First-principles data

r²SCAN gives Mg5Ga3 (Cmmm, No. 65) a states at the Fermi level per eV per atom of its element (Ga 4s) of 0.063 and a states at the Fermi level per eV per atom of its element (Ga 4p) of 0.52. r²SCAN predicts that La4Ru2Zn3 (C2/m, No. 12) has a states at the Fermi level per eV per atom of its element (La 5d) of 0.85, a states at the Fermi level per eV per atom of its element (La 4f) of 0.092, a states at the Fermi level per eV per atom of its element (Ru 4d) of 0.56 and a states at the Fermi level per eV per atom of its element (Zn 3d) of 0.015.